Computed values

When 2-atom Sn cluster on the clean buckled-dimer Si(100)-p(2×2) surface (lowest total energy among the structures sampled, no cluster-surface reaction) is calculated with r2SCAN+rVV10 (remark: this method missed its lab check), the binding energy per atom relative to free atoms (positive = bound) is 3.77 eV.
We ran rev-vdW-DF2 on a 4-atom Sb cluster on a free monolayer of MoS2, with one top S in 16 missing (lowest form found, unreacted with the surface) (remark: the same calculation in r2SCAN+rVV10 missed its lab check; a cluster changed between flat and heaped in this method; the flat form isn't level) and found that its binding energy per atom relative to free atoms (positive = bound) is 2.76 eV.
We ran RPBE on Pd_2 cluster on the clean Ti-terminated TiN(111) surface (lowest total energy among the structures sampled, no cluster-surface reaction) (remark: the same calculation in r2SCAN+rVV10 missed its lab check; the slab's magnetism may be an artefact) and found that its binding energy per atom relative to free atoms (positive = bound) is 4.04 eV.